1. Al4As3Sb (Pmm2): DFT (PBEsol) (remark: doubtful) static relative permittivity 12.2
2. Ga$_{4}$Pb$_{3}$BaO$_{10}$ (P1, triclinic): DFT (PBEsol) static relative permittivity 24.0
3. TlKO$_{2}$ (P6$_{3}$/mmc, hexagonal), on the lattice of KInO2: r2SCAN+D3(BJ)-ATM static relative permittivity 10.3
4. chalcopyrite-type ZnGeP$_{2}$, +1% biaxial strain in the (110) plane, other dimensions held: DFT (r2SCAN) static relative permittivity 12.4 [experiment: unstrained ZnGeP2 (chalcopyrite, I-42d): static permittivity 11.48]